First-principles data

Calculations on InGaAlN3 [Cm] (-1.5% biaxial strain in the (001) plane) with PET-OMat-S+D3(BJ) (machine-learned potential) yield an energy relative to the unstrained structure of 5.201 meV per atom and a direction-averaged in-plane stress σ<sub>ip</sub> (positive for tension) of -4.497 GPa.
Calculations on ordered Ta<sub>0.5</sub>Nb<sub>0.5</sub>Co<sub>2</sub> [F-43m] (AFM stacking of FM (001) layers) with DFT (PBEsol) yield a calculated band gap of 0.00 eV.